Simulation summary

Si(100)-(2×1):Cl with one Cl per dimer atom, tetrakis(ethylmethylamido)hafnium adsorbed, simulation cell cross-section 1.18 nm²; transition-state theory on HSE06-D3(BJ)//r2SCAN+rVV10 (remark: not checked against measurements; an electron probably moves on adsorption; crowded by its periodic images); Arrhenius E_des for intact molecular desorption at 250 °C 0.70 eV; base-10 logarithm of the rate constant for desorption of the intact molecule in s⁻¹ at 150 °C 10.9; base-10 logarithm of the rate constant for desorption of the intact molecule in s⁻¹ at 250 °C 12.5
Ru (0001), bare, reaction Si(OH)(OtBu)3 → Si(OH)(OtBu)2* + OtBu* (Si(OH)(OtBu)3 = tris(tert-butoxy)(hydroxy)silane) at a full inhibitor layer of aniline (bound by aniline → C6H6N* + ½ H2; 1.9 per nm²), simulation cell cross-section 1.57 nm²; r2SCAN+rVV10 (remark: not checked against measurements; from a constrained structure, not a true saddle; the inhibitors move aside, over an unknown barrier); E_TS relative to the separated reactants 2.57 eV; activation barrier from the adsorbed state 4.14 eV; TS energy on the inhibited surface relative to that on the uninhibited surface, each at its best site 4.00 eV
amorphous Si3N4 with 4.3×10¹⁴ cm⁻² NH2 and 4.3×10¹⁴ cm⁻² NH, reaction N-H* + HfCp(NMe2)3 → N-Hf(NMe2)3* + CpH (HfCp(NMe2)3 = (cyclopentadienyl)tris(dimethylamido)hafnium), 1.16 nm² supercell, gas pressure 10 Pa; transition-state theory on r2SCAN+rVV10 (remark: this method missed its lab check on sticking probabilities; a lower, reacted state exists; crowded by its periodic images; its edge-sharing tetrahedra may be unusually reactive; one patch of a glass that a learned potential made; the slab has a lower form; with estimated vibrations); log10 of the net turnover frequency in s⁻¹ at 150 °C, neglecting competing reactions -7.3; log10 of the net turnover frequency in s⁻¹ at 250 °C, neglecting competing reactions -6.8; log10 of the net turnover frequency in s⁻¹ at 350 °C, neglecting competing reactions -6.4; log10 of the net turnover frequency in s⁻¹ at 450 °C, neglecting competing reactions -6.0
bare TiN(100), bis(ethylcyclopentadienyl)ruthenium adsorbed on a full inhibitor layer of octylphosphonic acid (bound by OctPO3H2 → PC8H18O3* + ½ H2; 5.0 per nm²), 1.78 nm² cell; transition-state theory on r2SCAN+rVV10 (remark: not checked against measurements; its electronic state is in doubt; with estimated vibrations); base-10 logarithm of the rate constant for desorption of the intact molecule in s⁻¹ at 150 °C 12.2
amorphous HfO2 with 6.7 OH per nm², reaction Hf(NMe2)4 → HfC8H24N4(H)* (in which the surface's O-H bond parts, with what it took from the surface in brackets; Hf(NMe2)4 = tetrakis(dimethylamido)hafnium) at a full inhibitor layer of (3-aminopropyl)triethoxysilane (bound by APTES + H* → SiC7H18NO2* + C2H6O; 1.7 per nm²), less one molecule per cell,, 1.19 nm² cell; rev-vdW-DF2//r2SCAN+rVV10 (remark: not checked against measurements; from a constrained structure, not a true saddle; one patch of a glass that a learned potential made; the reference layer relaxed to a lower form); E_TS relative to the separated reactants -0.88 eV; activation barrier from the adsorbed state 0.32 eV
amorphous SiO2 surface with an OH density of 4.1 nm⁻², reaction O-H* + Ru(EtCp)2 → O-Ru(EtCp)* + EtCpH (Ru(EtCp)2 = bis(ethylcyclopentadienyl)ruthenium) at a full inhibitor layer of benzoic acid (bound by PhCOOH + OH* → C7H5O2* + H2O; 3.4 per nm²), less one molecule per cell,, 1.45 nm² supercell, gas pressure 10 Pa; transition-state theory on rev-vdW-DF2//r2SCAN+rVV10 (remark: not checked against measurements; one patch of a glass that a learned potential made; the slab has a lower form; with estimated vibrations); Arrhenius activation energy for reaction from the adsorbed state (250 °C) 3.76 eV; decadic logarithm of the rate coefficient in s⁻¹ for reaction out of the adsorbed state at 250 °C -25.2; log10 of the rate constant of the reverse reaction in s⁻¹ at 250 °C 7.0; log10 of the reactive sticking coefficient at 250 °C -33.6
Cu (111), bare, triisobutylaluminium adsorbed on a full inhibitor layer of aniline (bound by aniline → C6H6N* + ½ H2; 5.4 per nm²), 1.48 nm² supercell, gas pressure 10 Pa; transition-state theory on r2SCAN+rVV10 (remark: not checked against measurements; with estimated vibrations); log₁₀ of the equilibrium fractional surface coverage of the undissociated molecule at 250 °C, reactions excluded -9.8
W (110), bare, reaction [C5H14NSi]* + Si(OH)(OtBu)3 → OH* + [C5H14NSi]Si(OtBu)3* (Si(OH)(OtBu)3 = tris(tert-butoxy)(hydroxy)silane) at a full inhibitor layer of (dimethylamino)trimethylsilane (bound by SiMe3(NMe2) → SiC5H14N* + ½ H2; 2.0 per nm²), 1.48 nm² supercell, gas pressure 10 Pa; transition-state theory on r2SCAN+rVV10 (remark: not checked against measurements; from a constrained structure, not a true saddle; with estimated vibrations); log10(ν / s⁻¹) of the reaction out of the adsorbed state at 250 °C 11.5; decadic logarithm of the rate coefficient in s⁻¹ for reaction out of the adsorbed state at 250 °C -31.1
Mo (110), bare, reaction MoO2Br2 → MoO2Br* + Br* at a full inhibitor layer of acetylacetone (enol) (bound by Hacac → C5H7O2* + ½ H2; 3.3 per nm²), simulation cell cross-section 1.54 nm²; r2SCAN+rVV10 (remark: not checked against measurements; from a constrained structure, not a true saddle; the inhibitors move aside, over an unknown barrier; the top may be a constrained point on the way into the layer); E_TS relative to the separated reactants 1.00 eV
amorphous Ta2O5 with 4.7 OH per nm², carrying the product of O-H* + Ru(acac)3 → O-Ru(acac)2* + Hacac, reaction Ru(acac)2* + H2 → RuH(acac)* + Hacac, 1.27 nm² supercell, gas pressure 10 Pa; transition-state theory on optB88-vdW//r2SCAN+rVV10 (remark: not checked against measurements; a higher saddle may lie on the way; a structure isn't fully relaxed; an unconfirmed saddle; from a constrained structure, not a true saddle; one patch of a glass that a learned potential made; the slab has a lower form); log10 of the net turnover frequency in s⁻¹ at 150 °C, neglecting competing reactions -8.7; log10 of the net turnover frequency in s⁻¹ at 250 °C, neglecting competing reactions -6.0; log10 of the net turnover frequency in s⁻¹ at 350 °C, neglecting competing reactions -4.6; log10 of the net turnover frequency in s⁻¹ at 450 °C, neglecting competing reactions -3.6
amorphous MoO3, OH coverage 4.1 nm⁻² (native MoOx model), reaction O-H* + HfCl4 → O-HfCl3* + HCl at a full inhibitor layer of bis(dimethylamino)dimethylsilane (bound by SiMe2(NMe2)2 + H* → SiC4H12N* + C2H7N; 2.0 per nm²), less one molecule per cell,, 1.46 nm² supercell, gas pressure 10 Pa; transition-state theory on optB88-vdW//r2SCAN+rVV10 (remark: not checked against measurements; one patch of a glass that a learned potential made; with estimated vibrations); E_A (Arrhenius) for volatile product desorption at 250 °C 0.30 eV; log10 of the first-order rate constant for desorption of the gaseous product in s⁻¹ at 250 °C 12.7
bare Ru(10-10) vs. amorphous Si3N4 (4.3 nm⁻² NH2, 4.3 nm⁻² NH), initial uptake of MoF6 with no inhibitor, 10 Pa precursor partial pressure; transition-state theory on optB88-vdW//r2SCAN+rVV10 (no better than guessing on published processes) (remark: r2SCAN+rVV10 missed its lab check on sticking probabilities; first steps on ideal surfaces, not a film's selectivity; one patch of a glass that a learned potential made; the limits are for a further step that takes 1 s or no time; the slab has a lower form; this approach missed its lab check on selectivity; uptake on Ru(10-10) may be too high); lower limit of log_10[R_uptake(Ru(10-10))/R_uptake(Si3N4)] at 550 °C 1.4; upper limit of the common logarithm of the uptake rate on Ru(10-10) divided by that on Si3N4, 550 °C 2.4
H-terminated Si0.5Ge0.5(100)-(2×1) (one H per dimer atom), reaction Ge-H* + MoF6 → Ge-MoF5* + HF, simulation cell cross-section 1.22 nm²; optB88-vdW//r2SCAN+rVV10 (remark: r2SCAN+rVV10 missed its lab check on barriers; a higher saddle may lie on the way; an electron probably moves on adsorption; one random arrangement of the alloy; the path was followed in a higher electronic state); activation barrier from the adsorbed state 1.52 eV
Ge(100)-(2×1), with one H on each dimer atom, reaction Ge-H* + PH2(tBu) → Ge-tBu* + PH3 (PH2(tBu) = (tert-butyl)phosphine), 1.28 nm² cell; rev-vdW-DF2//r2SCAN+rVV10 (remark: not checked against measurements); overall reaction energy, separated reactants to separated products -0.31 eV
wurtzite-type CoO(0001) surface with a bridging OH coverage of 5.7 nm⁻² (model of the native oxide of Co), reaction C3H9Si* + H2O → C3H10OSi + H* at a full inhibitor layer of (dimethylamino)trimethylsilane (bound by SiMe3(NMe2) + H* → SiC3H9* + C2H7N; 2.8 per nm²), simulation cell cross-section 1.40 nm²; r2SCAN+rVV10 (remark: this method missed its lab check on layers' densities and losses; a higher saddle may lie on the way; a lower path may exist; includes a rearrangement of the surface; the saddle covers only part of the step); activation barrier from the adsorbed state 1.38 eV
Rh (111), bare, tricarbonyl(trimethylenemethane)ruthenium adsorbed on a full inhibitor layer of (dimethylamino)trimethylsilane (bound by SiMe3(NMe2) → SiC5H14N* + ½ H2; 2.0 per nm²), less one molecule per cell,, simulation cell cross-section 0.99 nm²; rev-vdW-DF2//r2SCAN+rVV10 (remark: not checked against measurements; crowded by its periodic images; its electronic state is in doubt; r2SCAN+rVV10's magnetism here may be an artefact; the inhibitors move aside, over an unknown barrier); molecular adsorption energy (negative if bound) -2.84 eV
Co (0001), bare, reaction Ru(chd)(CO)3 → Ru(chd)(CO)2* + CO* (Ru(chd)(CO)3 = tricarbonyl(1,3-cyclohexadiene)ruthenium), simulation cell cross-section 0.84 nm²; r2SCAN+rVV10 (remark: a structure isn't fully relaxed); Ru–C separation at the saddle point for the bond that breaks 2.76 Å; lower bound on the imaginary frequency of the transition state 33 cm⁻¹
bare Pt(111) vs. amorphous Si3N4 (4.3 nm⁻² NH2, 4.3 nm⁻² NH), initial uptake of tris(acetylacetonato)ruthenium with no inhibitor, 10 Pa precursor partial pressure; transition-state theory on r2SCAN+rVV10 (no better than guessing on published processes) (remark: this method missed its lab check on sticking probabilities; first steps on ideal surfaces, not a film's selectivity; one patch of a glass that a learned potential made; the slab has a lower form; this approach missed its lab check on selectivity; uptake on Pt(111) may be too high); log10(R_Pt(111)/R_Si3N4) for uptake at 150 °C 14.2; log10(R_Pt(111)/R_Si3N4) for uptake at 250 °C 13.0; log10(R_Pt(111)/R_Si3N4) for uptake at 350 °C 12.1